Calculated properties

Within PBE, the (110) face of zinc-blende cuprous chloride (t_film = 7.7 Å) (remark: doubtful: the cells may differ in a second way, such as a distortion that only some of them made, so their differences needn't come from the stated change) is found to have an E_vac − E_CBM of 3.49 eV.
The (100) face of TiPdSi2 (#31) (t_film = 3.9 Å) was studied in PBE, where its workfunction equals 4.46 eV.
Al-site Zn (Zn_Al) (6-fold site) in Co2GaAl2 (#156) (site fraction 1/12) was studied in LDA, where its mean density of states in a window of roughly ±0.4 eV centred on E_F equals 0.743 states/eV per atom.
The (11-20) surface of 2H-SiC (P63mc) (7.7 Å film, hydrogen-capped) was studied in LDA, where its IP equals 5.28 eV.
In4AlGaSe3S3 (Cm) was studied in LDA (remark: doubtful), where its CBM effective mass equals 0.30 m_0.
Within PBE, neutral Ge on the Si site (Ge_Si) in Si4GeC3 (#215) (32 atoms per supercell) is found to have a mean density of states in a window of roughly ±0.4 eV centred on E_F of 0.118 states/eV per atom.
Te-site Bi (Bi_Te) in In2Ga2Se3Te (#156) (site fraction 1/4) was studied in RPBE (remark: doubtful: it includes the strain energy of another functional's geometry), where its substitutional energy equals 1.07 eV.
In2AlSb3 (#119) was studied in PBEsol, where its calculated bandgap energy equals 0.19 eV.
Within PBEsol, the (110) surface of VNiSi (F-43m) (5.7 Å film) is found to have an average distance from each atom to its closest neighbor of 2.293 Å, a geometric slab thickness excluding atomic radii of 3.928 Å and a shortest interatomic distance of 2.261 Å.
Within PBE+D3(BJ), InAlO3 (#155) is found to have a calculated maximum gap around the Fermi energy of 2.517 eV and a calculated HOMO-LUMO gap of 2.517 eV.
Within PBEsol, a neutral Se vacancy defect (Vac_Se) in a sheet of GaSe (gallium(II) selenide) (36 atoms per supercell) is found to have an E_vac − E_CBM of 4.65 eV.
Within PBE, the (11-20) face of 1H-CaAlSi (#187) (t_film = 12.6 Å) is found to have an E_surf of 0.97 J m⁻².
Within PBE, Sn2SiGeO8 (Imm2) is found to have a mixing energy relative to SnGeO4 and SnSiO4 in the I41md structure of 2.824 meV/atom.
The (010) surface of MnP-type PdGe (Pnma) (7.2 Å film) was studied in r2SCAN (remark: doubtful: it includes the strain energy of another functional's geometry), where its E_surf equals 1.26 J m⁻².
Within PET-OMat-S+D3(BJ) (machine-learned potential), In3Al3SbP2As3 (P31m) is found to have a modulus of rigidity (Hill average) of 30.59 GPa, a polycrystalline Young's modulus (Hill) of 79.03 GPa, a max. Γ phonon freq. (computed cell) of 398.7 cm⁻¹, a mixing energy relative to InAlPAs and InAlSbAs in the P3m1 structure of -11.48 meV/atom, a VRH Poisson's ratio of 0.292 and a calculated Vickers hardness (empirical relation) of 4.619 GPa.
Zn-site Cu (Cu_Zn) in ZnSb2O4 (zinc antimonite) (#135) (site fraction 1/4) was studied in PBE, where its substitutional energy equals 1.96 eV.